Computed values

## reaction AlH(CH3)2* → AlH(CH3)* + CH3* on Al-terminated RuAl(100) precovered with 1.9 dmbd per nm², 1.61 nm² cell, dmbd: 2,3-dimethylbutadiene
optB88-vdW//rev-vdW-DF2 results
remark: the same calculation in rev-vdW-DF2 missed its lab check on clean surfaces' barriers; the program warned about an electronic state
reverse activation barrier from the separately adsorbed products: 0.85 eV

## NbSi2 in P6222, Ag on Nb's site
r2SCAN results
remark: not checked against measurements
solution energy of Ag relative to bulk Ag and bulk Nb: 4.10 eV